non-crystalline In-Zn oxide of metal composition In:Zn = 5:1, Zn atom (bonded to 4 O; 2.74 Å from the defect) at an O vacancy holding two H (charge +2; as one H on metal and a hydroxyl; the missing O was bonded to 2 In and 1 Zn; nearest metals Zn at 1.9 Å, In at 2.3 Å, In at 2.5 Å, Zn at 2.7 Å and In at 3.4 Å) / r²SCAN (remark: such values missed their lab check; a learned potential made the glass) / quadrupole coupling C_Q of ⁶⁷Zn: 16.9 MHz / field-gradient asymmetry η: 0.57
amorphous In-Zn oxide (In:Zn = 1:1), Zn atom (bonded to 3 O; 3.78 Å from the defect) at an O vacancy (charge 0; the missing O was bonded to 1 In and 2 Zn; nearest metals Zn at 1.7 Å, In at 1.8 Å, Zn at 2.3 Å, Zn at 3.4 Å and Zn at 3.5 Å) / LAK on r²SCAN geometries (remark: such values missed their lab check; a learned potential made the glass; the structure isn't a minimum in HSE06) / quadrupole coupling C_Q of ⁶⁷Zn: 48.5 MHz
a-InGaZnO (In:Ga:Zn = 1:1:4), Zn atom (bonded to 5 O; 2.80 Å from the defect) at an O vacancy holding two H (charge +2; as one H on metal and a hydroxyl; the missing O was bonded to 2 In and 2 Zn; nearest metals In at 1.9 Å, Zn at 2.1 Å, Zn at 2.2 Å, Ga at 3.1 Å and In at 3.2 Å) / LAK on r²SCAN geometries (remark: such values missed their lab check; a learned potential made the glass) / quadrupole coupling C_Q of ⁶⁷Zn: -31.8 MHz
a-InGaZnO (In:Ga:Zn = 2:1:2), Zn atom (bonded to 4 O; 3.40 Å from the defect) at interstitial H (charge -1; as H on metal; nearest metals Ga at 1.6 Å, Ga at 1.9 Å, Zn at 3.1 Å, In at 3.1 Å and Ga at 3.4 Å) / r²SCAN (remark: such values missed their lab check; a learned potential made the glass; usually not the lowest form at this charge; includes a lasting rearrangement of the glass) / quadrupole coupling C_Q of ⁶⁷Zn: 34.5 MHz / field-gradient asymmetry η: 0.20